DFT-r2SCAN run on Sr5Ir3O12 (space group P-62m), neutral missing iridium atom, Ir-rich limit (remark: ends as Sr on Ir's site, 4.1 Å from a vacancy of Sr) finished: change of net moment = 1 μB